Computed values

HgIn2Te4 (space group P-42c), temperature: 300 by Boltzmann equation in PET-MAD, on a structure that the potential relaxed and DFT didn't => isotropic average of the lattice thermal conductivity κ_l at room temperature from MLP-based BTE calculations 1.81 W m⁻¹ K⁻¹, lattice thermal conductivity (LTC) along the highest-LTC direction, MLFF-based BTE, 300 K 1.82 W m⁻¹ K⁻¹, κ_L along the lowest-κ direction at room temperature (MLIP, BTE) 1.78 W m⁻¹ K⁻¹, max-to-min anisotropy ratio of the phonon thermal conductivity at room temperature from BTE calculations with a machine-learned force field 1.02, Tr(κ_L)/3 of the isotope-pure crystal at room temperature from the phonon Boltzmann equation with an ML interatomic potential 1.82 W m⁻¹ K⁻¹, mean relative phonon linewidth at room temperature (BTE, machine-learning potential) 1.42 %
Pt3CaO6 (space group Cmmm), temperature: 300 by Boltzmann equation in PET-MAD, on a structure that the potential relaxed and DFT didn't => isotropic average of the lattice thermal conductivity κ_l at room temperature from MLP-based BTE calculations 44.50 W m⁻¹ K⁻¹, lattice thermal conductivity (LTC) along the highest-LTC direction, MLFF-based BTE, 300 K 53.87 W m⁻¹ K⁻¹, κ_L along the lowest-κ direction at room temperature (MLIP, BTE) 34.02 W m⁻¹ K⁻¹, max-to-min anisotropy ratio of the phonon thermal conductivity at room temperature from BTE calculations with a machine-learned force field 1.58, Tr(κ_L)/3 of the isotope-pure crystal at room temperature from the phonon Boltzmann equation with an ML interatomic potential 45.13 W m⁻¹ K⁻¹, mean relative phonon linewidth at room temperature (BTE, machine-learning potential) 0.61 %